Computed values

Task: estimate the r2SCAN+U result for monoclinic TiP3O9 [Cc].
Answer: magnetization M 0.08 μB per atom

Task: estimate the r2SCAN result for cubic Ba2ZnSbO6 [Fm-3m].
Answer: magnetization M 0.10 μB per atom

Q: What does r2SCAN+U give for triclinic CoMn2V3(PO4)6 [P1]?
A: The magnetization M is 0.00 μB per atom.

Q: What does r2SCAN give for cubic ThFe4Sb12 [Im-3]?
A: The magnetization M is 0.00 μB per atom.

Task: estimate the r2SCAN result for KNaIrF6 [P312].
Answer: magnetization M 0.11 μB per atom

Task: estimate the r2SCAN+rVV10 result for monoclinic C6H12CuN2O4 [P2_1/c].
Answer: magnetization M 0.00 μB per atom

Q: What does r2SCAN give for tetragonal MgTa2Co2 [P4/mbm]?
A: The magnetization M is 0.00 μB per atom.

Q: What does r2SCAN give for hexagonal Gd3Au7Sn3 [P6_3/m]?
A: The magnetization M is 0.00 μB per atom.